First-principles data

According to r²SCAN, BaIn2 (Imma, #74) ((001)-plane biaxial strain: -1.5%) has a lowest ω_opt(Γ) (< 0 if imaginary) of 62.06 cm-1. At the GGA-PBEsol level, Au4Sn2Se3STe2 (P1) shows a lowest ω_opt(Γ) (< 0 if imaginary) of 28.36 cm-1.